{"formula": "TlAg₂GaTe₄(100)", "sg": "I-4, No. 82", "xc": "DFT (r2SCAN)", "remark": "on (100), next to Ga and Te", "energy barrier for dissociating gaseous H₂ on the surface (r²SCAN) [eV]": 1.265, "r²SCAN co-adsorption energy of adjacent H₂ fragments [eV]": 0.51, "H₂ dissociation TS energy (r2SCAN) [eV]": 1.26}
{"formula": "Li₈Pb₃(0001)", "sg": "R-3m, No. 166", "xc": "DFT (r2SCAN)", "remark": "on the second side of (0001), next to Li and Pb", "energy barrier for dissociating gaseous H₂ on the surface (r²SCAN) [eV]": 0.81, "ΔE‡_diss(H₂*, r²SCAN) [eV]": 0.87, "H₂ dissociation TS energy (r2SCAN) [eV]": 0.81, "r²SCAN co-adsorption energy of adjacent H₂ fragments [eV]": 0.43}
{"formula": "BeSnP2", "sg": "I-42d", "case": "(110) surface", "xc": "DFT (r2SCAN)", "remark": "on (110), nearest to P and Sn", "energy barrier for dissociating gaseous H₂ on the surface (r²SCAN) [eV]": 0.202, "H₂ dissociation TS energy (r2SCAN) [eV]": 0.20}
{"formula": "GdCu₂O₄(111)", "sg": "C2/c, No. 15", "xc": "DFT (r2SCAN)", "remark": "on (111), with the saddle 0.29 eV below the gas", "energy barrier for dissociating gaseous H₂ on the surface (r²SCAN) [eV]": 0}
{"formula": "Cu₂CdSiS₄(110)", "sg": "Pmn2₁, No. 31", "xc": "DFT (r2SCAN)", "remark": "on (110), next to Cd and S", "energy barrier for dissociating gaseous H₂ on the surface (r²SCAN) [eV]": 1.108, "ΔE‡_diss(H₂*, r²SCAN) [eV]": 1.17, "H₂ dissociation TS energy (r2SCAN) [eV]": 1.11, "r²SCAN co-adsorption energy of adjacent H₂ fragments [eV]": 0.91}
{"formula": "Sc₃InS(201)", "sg": "Pnma, No. 62", "xc": "DFT (r2SCAN)", "remark": "on the In side of (201), with the saddle 0.33 eV below the gas", "energy barrier for dissociating gaseous H₂ on the surface (r²SCAN) [eV]": 0}
{"formula": "Ti₂ZnN(001)", "sg": "Cmcm, No. 63", "xc": "DFT (r2SCAN)", "remark": "on (001), with the saddle 0.12 eV below the gas", "energy barrier for dissociating gaseous H₂ on the surface (r²SCAN) [eV]": 0}
{"formula": "CaHgCd₂(010)", "sg": "Cmcm, No. 63", "xc": "DFT (r2SCAN)", "remark": "on (010), next to Ca and Cd", "energy barrier for dissociating gaseous H₂ on the surface (r²SCAN) [eV]": 0.904, "H₂ dissociation TS energy (r2SCAN) [eV]": 0.90, "r²SCAN co-adsorption energy of adjacent H₂ fragments [eV]": 0.52}
{"formula": "MnCo₂Ga₄(112)", "sg": "P4/mmm, No. 123", "xc": "DFT (r2SCAN)", "remark": "on (112), nearest to Co", "energy barrier for dissociating gaseous H₂ on the surface (r²SCAN) [eV]": 0.02}
{"formula": "TmMg₇(010)", "sg": "Cmcm, No. 63", "xc": "DFT (r2SCAN)", "remark": "on (010), nearest to Mg", "energy barrier for dissociating gaseous H₂ on the surface (r²SCAN) [eV]": 0.71, "H₂ dissociation TS energy (r2SCAN) [eV]": 0.71}
{"formula": "InAsSe(001)", "sg": "Pnma, No. 62", "xc": "DFT (r2SCAN)", "remark": "on (001), next to In and Se", "energy barrier for dissociating gaseous H₂ on the surface (r²SCAN) [eV]": 1.518, "r²SCAN co-adsorption energy of adjacent H₂ fragments [eV]": 1.39, "H₂ dissociation TS energy (r2SCAN) [eV]": 1.52}
{"formula": "Zn3BeSe4", "sg": "I-42m", "case": "(102) surface", "xc": "DFT (r2SCAN)", "remark": "on (102), next to Se and Zn", "energy barrier for dissociating gaseous H₂ on the surface (r²SCAN) [eV]": 1.274, "ΔE‡_diss(H₂*, r²SCAN) [eV]": 1.33, "H₂ dissociation TS energy (r2SCAN) [eV]": 1.27, "r²SCAN co-adsorption energy of adjacent H₂ fragments [eV]": 1.24}